We ran r2SCAN on wulfenite (PbMoO4) and found that its ω_max(Γ) with LO-TO splitting is 893 cm⁻¹.
When layered LiCoO2 is calculated with LDA, the ω_max(Γ) with LO-TO splitting is 644 cm⁻¹.